Calculated properties

According to r2SCAN, C substituting for N (next to 3 Cr and 3 W) in W2MoCrN4 (Cm) (1 in 12) (remark: doubtful) has a net spin magnetic moment per cell of 6.628 μB.

According to PBE, an Al-on-Si substitution (Al_Si) (site 5 of 7) in 21R-CSi (4.76% Al) (remark: doubtful) has a net spin magnetic moment per cell of 0.196 μB and a largest atomic spin magnetic moment of 0.039 μB.

At the PBEsol level, a Sb-on-Si substitution (Sb_Si) (site 2 of 2) in α-N4Si3 (1 in 12) shows a net spin magnetic moment per cell of 0.995 μB and a largest atomic spin magnetic moment of 0.204 μB.

According to PBEsol, Hg substituting for Al (site 2 of 2) in CdAl4O7 (C2/c) (6.25% Hg) has a net spin magnetic moment per cell of 1 μB and a largest atomic spin magnetic moment of 0.187 μB.

According to PBE, a N-on-O substitution (N_O) (next to 3 Ga) in monoclinic AlGaO3 (Cm) (5.56% N) has a net spin magnetic moment per cell of 1 μB and a largest atomic spin magnetic moment of 0.558 μB.

According to AM05, a S-on-N substitution (S_N) in trigonal Mg2N2Sr (P-3m1) (1 in 12) (remark: doubtful) has a net spin magnetic moment per cell of 0.188 μB and a largest atomic spin magnetic moment of 0.009 μB.

At the PBE level, a P-on-O substitution (P_O) (next to 3 Cd and 1 Sn) in inverse spinel Cd2O4Sn (Imma) (1 in 16) (remark: doubtful) shows a net spin magnetic moment per cell of 0.222 μB and a largest atomic spin magnetic moment of 0.068 μB.

At the LAK level, a neutral vacant Zn site (Va_Zn) (next to 3 S and 1 Se) in tetragonal S4SeZn5 (I-4) (30-atom cell) (remark: doubtful: the moment doesn't fit the electron count, so bands are partly filled on this k-mesh) shows a net spin magnetic moment per cell of 1.77 μB and a largest atomic spin magnetic moment of 0.380 μB.

According to LDA, a P-on-O substitution (P_O) (site 4 of 6) in trigonal CdO6Zn5 (P3m1) (16.7% P) (remark: doubtful) has a net spin magnetic moment per cell of 0.133 μB and a largest atomic spin magnetic moment of 0.046 μB.

According to HSE06, Ta substituting for Te in Na2Cu2TeO6 (C2/m) (1 in 4) has a net spin magnetic moment per cell of 1 μB and a largest atomic spin magnetic moment of 0.734 μB.

According to PBE+D3, Cu substituting for Mg in MgCdZnO3 (P3m1) (under -1% of biaxial strain in the (0001) plane, 1 in 4) has a net spin magnetic moment per cell of 1.038 μB and a largest atomic spin magnetic moment of 0.592 μB.

According to PBEsol, a Pb-on-Fe substitution (Pb_Fe) in rhombohedral AlBi2FeO6 (R3) (1 in 4) (remark: not the ground state) has a net spin magnetic moment per cell of 14 μB and a largest atomic spin magnetic moment of 3.833 μB.

According to r2SCAN+rVV10, a neutral vacant Cl site (Va_Cl) in a sheet of Cl2Cu2P2W (28-atom cell) has a net spin magnetic moment per cell of 1 μB and a largest atomic spin magnetic moment of 0.334 μB.

According to PBE, a S-on-N substitution (S_N) (site 3 of 3) in orthorhombic BaN8Si6 (Imm2) (1 in 16) (remark: doubtful) has a net spin magnetic moment per cell of 0.111 μB and a largest atomic spin magnetic moment of 0.018 μB.

At the PBE level, a neutral Ti-on-Pt antisite (next to 3 Ge, 1 Si and 4 Ti) in Ti2Pt2GeSi (R3m) (24-atom cell) shows a net spin magnetic moment per cell of 3.999 μB and a largest atomic spin magnetic moment of 1.035 μB.

At the LDA level, a neutral vacant Ga site (Va_Ga) (site 2 of 2) in monoclinic Ga2Se3 (30-atom cell) shows a net spin magnetic moment per cell of 0.965 μB and a largest atomic spin magnetic moment of 0.320 μB.